When In2O3 (Ia-3) with S on 2.08% of the O sites (9.5×10²⁰ cm⁻³) (periodic array of neutral dopants, at the undoped r2SCAN lattice, no spin-orbit coupling) is calculated with HSE06 on r2SCAN geometries (remark: not checked against measurements), the theoretical mean energy of the in-gap impurity band above the valence band maximum is 0.33 eV, the theoretical lower edge of the impurity band (IB) in the bandgap relative to EV is 0.11 eV, the theoretical energy above the VBM of the top of the impurity band in the bandgap is 0.54 eV, the electron occupancy of the impurity band in the bandgap is 100 %, the S contribution to the impurity band in the band gap is 25 % and the in-gap IB weight on the NN atoms of S is 8 %.